Simulation summary

According to PBEsol, AuNiSnBi in P3m1 has a formation energy of -0.15 eV/atom.
At the PBE+D3 level, Cu6GaBi in Pmm2 (remark: doubtful: it includes the strain energy of another functional's geometry) shows a formation energy of 0.04 eV/atom.
According to r²SCAN+D3(BJ), W3ZrS4Te4 in P3m1 has a formation energy of -0.62 eV/atom.
At the PBEsol level, NaLiTa2O6 in Cmmm shows a formation energy of -2.71 eV/atom.